DFT results

| Compound | Symmetry | System | Functional | Remark | Result |
|---|---|---|---|---|---|
| tetragonal V2WRh | P4/mmm | - | vdW-DF-cx | - | average DOS within approximately ±0.2 eV of the Fermi level 1.073 states/eV per atom |
| trigonal CdHgZn6S8 | P3m1 | - | PET-MAD-S 1.6 (machine-learned potential) | without LO-TO splitting | highest Γ-point phonon frequency 351 1/cm |
| TiFe2Co2Au | Imm2 | - | TM | doubtful | average DOS within approximately ±0.4 eV of the Fermi level 0.811 states/eV per atom; spin polarization ratio near the Fermi energy -45.06 %; highest spin magnetic moment among all atomic sites 2.394 Bohr magnetons |
| MgAuZn2Se4 | I-42m | +2.4% biaxial strain in the (001) plane, other dimensions held | DFT (r2SCAN) | without LO-TO splitting | highest Γ-point phonon frequency 262 1/cm |
| trigonal In2GaAl3N6 | P31m | - | DFT (PBEsol) | - | low-frequency dielectric constant 10.3 |
| orthorhombic KNaMgSiS4 | I222 | - | TASK | - | reciprocal of the direction-averaged inverse hole effective mass 1.326 m_e |
| trigonal BaY2Se3 | P-3m1 | - | DFT (PBEsol) | - | B0 68 GPa |
| La3Ag | P4/mmm | - | rMS-RPBEl | doubtful: it includes the strain energy of another functional's geometry | formation energy from the elements -0.13 eV per atom |